First-principles data

crystal; theory; remark; length of the breaking Ru-P bond in the transition state [Å]; imaginary frequency of the transition state (magnitude, rigid slab) [cm-1]; net adsorbate charge at the transition state from Bader analysis [e]; ZPE difference between transition state and initial state [eV]
decomposition of adsorbed RuH(PF3)4 to adsorbed RuH(PF3)3 and adsorbed PF3 on Al/Ru-terminated RuAl(110); rev-vdW-DF2; a lower path, on which other bonds change too, may exist; 3.58; 61; -1.29; -0.05